PBEsol+D3(BJ) run on magnesium mercury telluride MgHg3Te4 (space group P-43m, no. 215), gallium replacing mercury, 1 out of 12 (remark: doubtful: it includes the strain energy of another functional's geometry) finished: substitution energy = 0.1 eV
HSE06 hybrid DFT run on TlK2PO4(100) (space group Imm2, no. 44), 11.3-Å-thick slab finished: computed smallest direct gap = 4.573 eV